crystal  symmetry  case  theory  remark  result
orthorhombic Bi₃Hf₄Ni₄Sb  Fmm2  -  rVV10  doubtful: the cell and its end members may not have kept one structure  mixing energy relative to HfNiBi and HfNiSb in the Pmma structure -0.785 meV atom⁻¹
Cs2WOBr5  I4mm  -  PET-MAD-S 1.6 (machine-learned potential)  -  V/N 33.9 Å3/atom
L12 AuCu₃  Pm3̄m  Re atom occupying an Au lattice site (ReAu), 1 in 8  r2SCAN+SOC  -  energy of substitution 2.05 eV
Y3AgZn2  P4/mmm  (101) surface, 6.7 Å film  HSE06  -  electron work function 3.35 eV
hexagonal Cu₃Ni (112̄0)  P6̄m2  5.0 Å film  PBEsol  -  surface energy γ 2.16 J/m2
orthorhombic CoGe₂Hf₃ (100)  Pnma  10.5 Å film  optB88-vdW  -  calculated energy band gap 0.00 eV
triclinic Ag₂AlGaSSe₃  P1  -  PET-OMat-S (machine-learned potential)  -  K0 52 GPa
monoclinic Al₃Ga₃N₇Sc  Cm  neutral Al vacancy defect (VAl) (site 3 of 3), 42-atom cell  DD-RSH-CAM  -  calculated HOMO-LUMO energy gap ΔEHL 1.447 eV; total spin moment per cell 3 Bohr magnetons; maximum spin magnetic moment on a single atom 0.590 Bohr magnetons
V18Cu2NiP3  P3  -  HSE06  doubtful: it includes the strain energy of another functional's geometry  mixing energy relative to V₆NiP and V₆CuP in the P3 structure 0.591 meV atom⁻¹
monoclinic COZr₄  P2/m  -  PBEsol  -  Debye temperature from elastic constants 363.2 K
Pt2NiAl4  R-3m  (10-10) surface, 4.8 Å film  r2SCAN  -  ⟨dNN⟩ 2.444 Å; film thickness t from the outermost nuclear positions 3.580 Å; minimum interatomic distance 2.392 Å
TiCl2  R3m  sheet, 3 layers  LDA  -  conduction band minimum below the vacuum level 3.62 eV